transition state for the gas-phase protolysis reaction SiH3N(CH3)2 + HI → SiH2IN(CH3)2 + H2, singlet path by ωB97X-D3(BJ) → imaginary frequency magnitude 498 cm^-1, internuclear distance R(Si–H) of the additional bond between the two reactant fragments 1.86 Å, MBO(Si–H) for the additional bond between reactants 1 and 2 0.20, net Hirshfeld charge on the first reactant moiety 0.32 e
a-InZnO (In:Zn = 1:3), O atom (bonded to 2 In and 2 Zn; 3.42 Å from the defect) at an O vacancy (charge +2; the missing O was bonded to 1 In and 3 Zn; nearest metals In at 2.1 Å, Zn at 2.3 Å, Zn at 2.7 Å, Zn at 3.1 Å and Zn at 3.2 Å) by DFT-r2SCAN (remark: not checked against measurements; a learned potential made the glass; without the cell's charged background, about 0.2 eV higher per unit of positive charge; with the core hole its sign may differ) → initial-state O 1s core-level shift (CLS) from the mean O binding energy in the defect-free film 0.27 eV, O 1s binding energy shift in the initial-state approximation, relative to the same atom without the defect 0.10 eV
the gas-phase dissociative ionization e⁻ + PF2Cl → PFCl + F⁺ + 2 e⁻ by ωB97M-V//ωB97X-D3(BJ) (remark: not checked against measurements) → thermochemical threshold Eth(0 K) 22.78 eV
amorphous SiOCN network in which 11% of the atoms are hydrogen (simulation cell Si40O40N18C10H14), reaction Si-C + H2 → Si-H + H-C of one molecule with one Si-C bond, at one 1.99 Å bond picked for a low transition state, with the attacked Si bonded to 2 O, 1 N and 1 C, and the leaving C to 4 Si at angles of 101°, 109° and 119° to the bond by r2SCAN+rVV10 (remark: the glass is a bond-switching model) → zero-point contribution to the precursor-state energy (referenced to the gas-phase molecule and pristine glass) 0.04 eV, zero-point vibrational energy correction to the reaction energy (isolated molecule and bare glass as reactants) 0.30 eV
Mo (space group Im-3m), tungsten at a substitutional site by DFT-r2SCAN → q_Bader(W) -0.18 e, magnetic moment on the W atom 0.0 μB, trace of the relaxation volume tensor 0.3 Å3, shortest tungsten-molybdenum distance 2.73 Å
substrate-free film comprising 5 (111) cation planes of the cubic ZrO2 crystal (P-43m), bare, held to its symmetry by r2SCAN+rVV10 (remark: not checked against measurements; keeps its phase only while its symmetry is held) → separation of cation layers 1 and 2 (layer 1 at the face with the higher vacuum level) 2.898 Å, separation of cation layers 2 and 3 (layer 1 at the face with the higher vacuum level) 2.948 Å, separation of cation layers 3 and 4 (layer 1 at the face with the higher vacuum level) 2.947 Å, separation of cation layers 4 and 5 (layer 1 at the face with the higher vacuum level) 2.898 Å
free-standing 2H-MoS2 monolayer with Ta at the Mo site by DFT-HSE06 (remark: such sites, shapes and spins missed their lab check) → separation between the Ta atom and its closest neighbour, S, for q = -1 2.43 Å, q_Bader(Ta), charge state -1 1.88 e
gas-phase dissociative ionization e⁻ + Mo(EtCp)(CO) → Mo(CO) + EtCp⁺ + 2 e⁻ by ωB97M-V//ωB97X-D3(BJ) (remark: not checked against measurements; a ground state's spin is unsure) → thermochemical threshold Eth(0 K) 12.06 eV
Si(100)-(2×1), with one H on each dimer atom, reacted HCOOH (turned into CH3O2 (with H from the slab, on Si)), coverage 0.85 per nm² by r2SCAN on r2SCAN+rVV10 geometries (remark: other products may be lower) → ΔVL on adsorption with respect to the adsorbate-free substrate -0.21 eV
gas-phase dissociative ionization e⁻ + GaMe2Cl → GaMe2⁺ + Cl + 2 e⁻ by B2GP-PLYP-D3(BJ)//ωB97X-D3(BJ) (remark: not checked against measurements) → thermochemical threshold Eth(0 K) 10.57 eV
gas-phase ion-pair formation e⁻ + Pt(CO)2(NCMe) → Pt(CO)(NCMe)⁻ + CO⁺ + e⁻, NCMe: acetonitrile by r2SCAN-D4//ωB97X-D3(BJ) (remark: not checked against measurements) → thermochemical threshold Eth(0 K) 14.04 eV
4H-SiC (space group P63mc), zirconium substituting for silicon, 4H polytype, charge 0, on the Si site with 4 C at 1.88 to 1.89 Å, atom: Si with 4 C at 1.88 to 1.93 Å, 4.9 Å from the defect by HSE06 ΔSCF on r2SCAN geometries (remark: such values missed their lab check; the frozen core may make Si's shifts 10 to 20% too large) → Si 2p binding energy shift with respect to the corresponding site in the pristine bulk 0.15 eV, ΔEB(Si 2p) relative to the perfect-crystal Si site average 0.13 eV
surface reaction cyclo[C(CH2CH3)(SiCl3)CHCHCHCH](ads) → cyclo[C(CH2CH3)(SiCl2)CHCHCHCH](ads) + Cl(ads) on NiSi(111) with mixed Ni/Si termination by r2SCAN+rVV10//rev-vdW-DF2 (remark: not checked against measurements) → reaction energy at infinite separation of the adsorbed species -1.27 eV
YPtAs (space group P63/mmc), r2SCAN structure by PBEsol + Boltzmann transport with a constant mean free path (remark: not checked against measurements) → three-axis average of the transverse orbital MR at a field-mean free path product of 100 T nm 1.0 %, three-axis average of the transverse orbital MR at a field-mean free path product of 1000 T nm 24 %, orbital LMR at B × MFP = 100 T nm (mean of three axes) 0.50 %, orbital LMR at B × MFP = 1000 T nm (mean of three axes) 7.1 %
CCHCC/Ru(0001) by rev-vdW-DF2 → adsorbate net charge from Bader charge analysis -1.07 e, change in work function due to adsorption of one adsorbate per 1.02 nm² -0.25 eV, harmonic ν_max of the adsorbate 3081 cm^-1
wurtzite ZnO (space group P63mc), silicon substituting for oxygen by HSE06 + a hydrogenic model with r2SCAN's band mass (remark: the host's gap may be too narrow) → trap level Et − Ev (+1/+2) 2.41 eV, trap depth Ec − Et (+1/+2) 0.13 eV, trap level Et − Ev (0/+1) 2.51 eV, trap depth Ec − Et (0/+1) 0.03 eV
bare monoclinic HfO2(-111), ordered monolayer of the phosphonic acid C10H6F17O3P (R-PO(OH)2 → RPO3H* + H*, R = 1H,1H,2H,2H-perfluorodecyl, H* on a surface anion), 3.44 molecules per nm², 3 per cell by rev-vdW-DF2 → number of gauche dihedrals in the tail chains 0 per cell, average number of molecule–surface bonds 2 per molecule, avg. bond length, adsorbate O to substrate Hf 2.20 Å
amorphous-phase Y2O3, reaction Y-O + H2O → Y-OH + H-O of one molecule with one Y-O bond, at one 3.91 Å bond picked for a low transition state, with the attacked Y bonded to 5 O, and the leaving O to 3 Y at angles of 81°, 89° and 136° to the bond, in the product by r2SCAN+rVV10 (remark: a learned potential made the glass; other bonds change too; the molecule falls apart with no barrier; the attacked bond doesn't fully break) → Bader atomic charge Q of the attacked yttrium centre 2.16 e, net Bader charge on the departing O -1.44 e, partial charge (Bader) on the molecule's O -1.37 e, QTAIM charge of the transferred H atom 0.64 e
gaseous ReBr3, name: rhenium tribromide by ωB97M-V//ωB97X-D3(BJ) → spin degeneracy of the electronic ground state 5
gas-phase dissociative ionization e⁻ + Al(NMe3) → Al + NMe3⁺ + 2 e⁻ by CCSD(T)//ωB97X-D3(BJ) (remark: not checked against measurements) → thermochemical threshold Eth(0 K) 8.48 eV
gas-phase reaction ZnMe(NiPr2) → ZnMe + NiPr2 by a collision-limit estimate on ωB97M(2)//PBE0-D3(BJ) (remark: not checked against measurements) → common logarithm of an upper bound on the high-pressure-limit rate constant in s⁻¹ at 200 °C -16.0, common logarithm of an upper bound on the high-pressure-limit rate constant in s⁻¹ at 300 °C -9.9, common logarithm of an upper bound on the high-pressure-limit rate constant in s⁻¹ at 400 °C -5.7
a-In–Ga–Zn–O with cation ratio In:Ga:Zn = 2:1:2, O atom (bonded to 4 In and 1 Zn; 3.65 Å from the defect) at an O vacancy (charge +2; the missing O was bonded to 2 Ga and 1 Zn; nearest metals Zn at 2.1 Å, Ga at 2.3 Å, Ga at 2.8 Å, Zn at 3.1 Å and In at 3.1 Å) by HSE06 on r2SCAN geometries (remark: such values missed their lab check; a learned potential made the glass) → ¹⁷O C_Q -2.16 MHz
gaseous WO2Br2⁺, doublet, cation of: dibromodioxotungsten by ωB97X-D3(BJ) → shortest center-to-ligand W-O distance 1.671 Å, longest center-to-ligand W–O distance 1.819 Å, centre-to-ligand W–Br distance 2.323 Å, Br-W-Br bond angle 113 deg, narrowest Br–W–O angle 110 deg, largest angle subtended at W by Br and O 111 deg
a-SiO2 with an OH site density of 4.1 sites/nm², reaction C5H15N2Si* + H* → CH4 + C4H12N2Si* at a full inhibitor layer of tris(dimethylamino)(methyl)silane (bound by SiMe(NMe2)3 + H* → SiC5H15N2* + C2H7N; 1.4 per nm²), 1.45 nm² cell by optB88-vdW//r2SCAN+rVV10 (remark: r2SCAN+rVV10 missed its lab check on layers' densities and losses; one patch of a glass that a learned potential made; the saddle may be that of another motion; the slab has a lower form) → energy barrier to reaction 2.55 eV